Calculated properties

* Ge<sub>7</sub>SSe<sub>2</sub>Te<sub>4</sub> (No. 8), neutral Se<sub>Te</sub> (site 3 of 4), 42-atom cell, from the pure elements: SevenNet-l3i5 (machine-learned potential) E<sub>form</sub> -0.26 eV
* TaMoC<sub>2</sub> (No. 164), neutral V<sub>Mo</sub>, 36-atom cell, from the pure elements: r2SCAN+SOC (remark: doubtful: it includes the strain energy of another functional's geometry) E<sub>form</sub> 4.65 eV